HISS gives H_i defect in amorphous In-La oxide, cation ratio In:La = 5:1 (remark: a learned potential made the glass; leaves out levels buried in the valence band) a σ_sites of the occupied KS H level, charge -1 of 0.32 eV.